DFT results

Formula; Space group; Method; Remark; Result
Rh6CuGa5; Cmmm; r2SCAN; -; "elastic tensor component C44 99.4 GPa; elastic tensor component C55 102 GPa; elastic tensor component C66 71.6 GPa"
Ba2ZnB2S6; C2/m; r2SCAN; elastically unstable; elastic tensor component C46 7.4 GPa
Pd6PtGe2; R-3m; r2SCAN; elastically unstable; "elastic tensor component C11 183 GPa; elastic tensor component C12 215 GPa; elastic tensor component C13 131 GPa; elastic tensor component C33 269 GPa; elastic tensor component C44 12.6 GPa; elastic tensor component C14 31.9 GPa"
ScSe2; C2/m; r2SCAN; -; "elastic tensor component C44 32.9 GPa; elastic tensor component C55 41.8 GPa; elastic tensor component C66 32.6 GPa; elastic tensor component C15 -22.6 GPa; elastic tensor component C25 0.4 GPa; elastic tensor component C35 -0.7 GPa"
Sr2Cu4Al5; Fmmm; r2SCAN; -; "elastic tensor component C44 51.3 GPa; elastic tensor component C55 68.8 GPa; elastic tensor component C66 43.1 GPa"
Sc2Ga2Al3; C2/m; r2SCAN; -; "elastic tensor component C11 184 GPa; elastic tensor component C12 43.1 GPa; elastic tensor component C13 45.8 GPa; elastic tensor component C22 170 GPa; elastic tensor component C23 68.9 GPa; elastic tensor component C33 148 GPa"
mitrofanovite Pt3Te4; -; r²SCAN+rVV10; -; "elastic tensor component C11 161 GPa; elastic tensor component C12 64.4 GPa; elastic tensor component C13 39.4 GPa; elastic tensor component C33 62.0 GPa; elastic tensor component C44 34.8 GPa; elastic tensor component C14 18.9 GPa"
NiRuSi; Pnma; r2SCAN; -; "elastic tensor component C44 108 GPa; elastic tensor component C55 101 GPa; elastic tensor component C66 127 GPa"
Fe2AsP3; Pm; r2SCAN; -; "elastic tensor component C44 107 GPa; elastic tensor component C55 197 GPa; elastic tensor component C66 194 GPa; elastic tensor component C15 -2.3 GPa; elastic tensor component C25 -1.8 GPa; elastic tensor component C35 -7.8 GPa"
Y3Co3Al; Cmcm; r2SCAN; -; "elastic tensor component C11 138 GPa; elastic tensor component C12 61.4 GPa; elastic tensor component C13 59.9 GPa; elastic tensor component C22 99.5 GPa; elastic tensor component C23 63.6 GPa; elastic tensor component C33 126 GPa"
La6Sb2TeSe3; C2/m; r²SCAN+rVV10; -; elastic tensor component C46 -11.7 GPa
C4H6ClLiO6; P-1; r²SCAN+rVV10; -; "elastic tensor component C44 6.5 GPa; elastic tensor component C55 6.5 GPa; elastic tensor component C66 12.1 GPa; elastic tensor component C14 -0.6 GPa; elastic tensor component C15 -1.4 GPa; elastic tensor component C16 1.2 GPa"